First-principles data

| Compound | Case | Method | Result |
|---|---|---|---|
| pre-reaction complex of the gas-phase oxidative addition Ru(CO)₃ + HBr → RuHBr(CO)₃ | spin-zero state | ωB97X-D3(BJ) | Br–H distance (bond broken in the reaction) 1.43 Å; MBO of the Br–H bond that breaks in the reaction 0.94; distance between the Ru and Br atoms that become bonded in the reaction 2.56 Å; Mayer bond index of the Ru-Br bond that the reaction creates 0.38; distance between the Ru and H atoms that become bonded in the reaction 3.22 Å; Mayer bond index of the Ru-H bond that the reaction creates 0.00 |
| reactant complex of the gas-phase oxidative addition Rh(EtCp)(CO) + HBr → RhH(EtCp)Br(CO) | spin-zero state | ωB97X-D3(BJ) | Br–H distance (bond broken in the reaction) 1.43 Å; MBO of the Br–H bond that breaks in the reaction 0.94; distance between the Rh and Br atoms that become bonded in the reaction 2.49 Å; Mayer bond index of the Rh-Br bond that the reaction creates 0.48; distance between the Rh and H atoms that become bonded in the reaction 3.17 Å; Mayer bond index of the Rh-H bond that the reaction creates 0.00 |
| bimolecular gas-phase abstraction step Br + Si(CH₃)₄ → Si(CH₂)(CH₃)₃ + HBr | - | ωB97X-D3(BJ) | interatomic distance R(Br-H) of the newly created bond in the second product 1.42 Å; MBO of the newly formed Br–H bond in product 2 0.99; net charge on Br in the second product from Hirshfeld population analysis -0.10 e |